Computed values

formula; system; method; remark; average rate of phonon scattering by defects at 2 THz [ns⁻¹]; average rate of phonon scattering by defects at 3 THz [ns⁻¹]; average rate of phonon scattering by defects at 4 THz [ns⁻¹]; average rate of phonon scattering by defects at 6 THz [ns⁻¹]; average rate of phonon scattering by defects at 8 THz [ns⁻¹]; average rate of phonon scattering by defects at 12 THz [ns⁻¹]
4H-CSi; Ni at the C position, 4H polytype, quasi-cubic (k) C site, charge +2, Ni relaxed off the site, like an interstitial beside a vacancy, no free-carrier scattering, 1e20 defects/cm³; r²SCAN + T-matrix and Boltzmann transport; "this method missed its lab check on dopants that give free carriers; the defect's scattering is probably a little low"; 1.4; 86; 60; 220; 160; 150